Within PBEsol, LaNi3Cu (space group Imma) is found to have a DOS within ~0.4 eV of EF of 0.878 states/eV per atom.

Within sX-LDA, a (112̄0) slab of Ba₂AuO₂I (space group R3̄m, No. 166) (t_film = 8.7 Å) is found to have a calculated minimum vertical band gap of 3.314 eV.

Within SOGGA, Au₅Ag (space group Cmmm, No. 65) (remark: doubtful: it includes the strain energy of another functional's geometry) is found to have a heat of formation of -0.01 eV/atom.

Within r2SCAN, a neutral C vacancy (site 2 of 3) in Ti3V2C5 (space group C2/m) (30-atom cell) is found to have a DOS within ~0.4 eV of EF of 0.309 states/eV per atom.

Within r2SCAN+D3(BJ), Hf₃ZrS₂Se₆ (space group P3m1, No. 156) is found to have a lattice constant a of 3.734 angstrom and a c of 24.46 angstrom.

A (0 1 0) slab of AgCu₆ (space group Immm, No. 71) (t_film = 5.2 Å) was studied in HSE06 (remark: doubtful: it includes the strain energy of another functional's geometry), where its surface energy σ equals 1.28 J m-2.

Within PBEsol+SOC, a (101) surface slab of EuRu₂As₂ (roughly 8 Å in thickness, outermost As sites occupied by Sb) is found to have a DOS within ~0.2 eV of EF of 1.550 states/eV per atom, a maximum local spin moment of 6.456 μB and a maximum on-site orbital magnetic moment (absolute value) of 0.434 μB.

Within r2SCAN+D3(BJ), NbMo3S4Se4 (space group Pmm2) is found to have a lattice constant a of 3.278 angstrom, a unit cell dimension b of 12.56 angstrom and a c of 5.676 angstrom.

A neutral Pd monovacancy (VPd) (site 3 of 3) in La₂ScPd₄Si₃ (space group P4̄m2, No. 115) (30-atom supercell) was studied in HISS, where its DOS within ~0.4 eV of EF equals 0.480 states/eV per atom.

A (112̄0) slab of TlAsTe₂ (space group R3m, No. 160) (t_film = 10.4 Å) was studied in LDA, where its ionization energy equals 4.88 eV.

Sb substituting for Sn in Cu2HgSnTe4 (space group I-42m) (1 in 4) was studied in PBEsol, where its calculated gap between the highest occupied and lowest unoccupied levels equals 0.000 eV.

Within r2SCAN, Hg substituting for Al (next to 5 Al, 2 Rh and 2 Ti) in Ti2RhCuAl8 (space group P4/mmm) (1 in 16) is found to have a lattice constant a of 4.169 angstrom, a c of 12.42 angstrom, an average bond length at the dopant site (9 nearest neighbors) of 2.872 angstrom and a volume change per atom of 1.033 %.

Within r2SCAN+SOC, PtBiS (space group P213) is found to have a DOS within ~0.4 eV of EF of 0.438 states/eV per atom.

A sheet of WMoS3Se (space group Pmn21) (3 layers) was studied in r2SCAN+D3(BJ), where its calculated minimum vertical band gap equals 1.083 eV.

Ru substituting for Co in Fe6CoNi5 (space group P4/mmm) (1 in 4) was studied in r2SCAN, where its ΔE_sub equals 0.72 eV.

An As atom occupying a N lattice site (AsN) (3-fold site) in hexagonal W₂N₃ (sublattice concentration 1/24) was studied in HSE12s, where its DOS within ~0.4 eV of EF equals 0.228 states/eV per atom.

Within TASK, CsHgBrI₂ (space group P2₁/m, No. 11) is found to have a me* of 0.84 m_0.

Within r2SCAN, a (0 0 1) slab of NiSiO₃ (space group C2/c, No. 15) (t_film = 9.7 Å) (remark: doubtful: the cells may differ in a second way, such as a distortion that only some of them made, so their differences needn't come from the stated change) is found to have a surface energy σ of 1.28 J m-2.

Within HSE06, TiIrSi (space group P6̄m2, No. 187) is found to have a calculated band gap of 0.00 eV.

The (101) surface of Nb3B2 (space group P4/mbm) (4.3 Å film) was studied in r2SCAN+SOC, where its DOS within ~0.2 eV of EF equals 0.620 states/eV per atom.

Within PBEsol, Y₃TiO₆ (space group R3, No. 146) is found to have a volume per atom of 13.1 Å3/atom.

Within rev-vdW-DF2, a Cd atom occupying a Zn lattice site (CdZn) (site 4 of 4) in HgZnSe₂ (space group P3m1, No. 156) (sublattice concentration 1/12) is found to have a calculated gap between the highest occupied and lowest unoccupied levels of 0.000 eV.

Within r2SCAN+SOC, a neutral Ta monovacancy (VTa) (next to 4 Mo and 4 W) in Ta₄WMo₃ (space group Pmmm, No. 47) (32-atom supercell) is found to have a DOS within ~0.4 eV of EF of 0.784 states/eV per atom.

Cl substituting for S in Ta14AuS2 (space group R-3) (1 in 4) was studied in HSE06, where its ΔE_sub equals 2.77 eV.